{"compound": "RbSrCaO6I", "space_group": "R3", "system": "under 10 GPa", "method": "PBEsol0", "calculated smallest direct gap [eV]": 6.728}
{"compound": "HgInPS", "space_group": "R3m", "method": "DFT (PBEsol)", "formation energy [eV per atom]": -0.24}